First-principles data

Calculations on a c-HfO₂ (100) slab in vacuum (Fm-3m, 6 cation layers) (clean surface, symmetry-constrained) with HSE06 on r²SCAN+rVV10 geometries (remark: this method missed its lab check; keeps its phase only while its symmetry is held; the k-mesh can miss a band edge) yield an IP (bulk VBM, average of both sides) of 8.86 eV.
Calculations on a free-standing (001) film of 6 cation layers cut from tetragonal (P42/nmc) ZrO2 (indexed on a 3.6 × 3.6 × 5.2 Å cell, with 1 × (O added as a peroxide) on each face per 26 Å² cell) with HSE06 on r²SCAN+rVV10 geometries (remark: this method missed its lab check; the k-mesh can miss a band edge) yield an IP (bulk VBM, average of both sides) of 8.95 eV.
Calculations on a free-standing (001) slab of monoclinic (P21/c) Hf₀.₅Zr₀.₅O₂ with 6 cation layers (alternating Hf/Zr layers, coverage of 2 HCl per 27 Å² surface cell on each side) with one-shot HSE06 on r²SCAN+rVV10 orbitals and geometries (remark: this method missed its lab check; sensitive to the arrangement of H; the k-mesh can miss a band edge) yield a depth of the bulk valence band maximum below the higher of the two surface vacuum levels of 9.79 eV and a depth of the bulk valence band maximum below the lower of the two surface vacuum levels of 9.62 eV.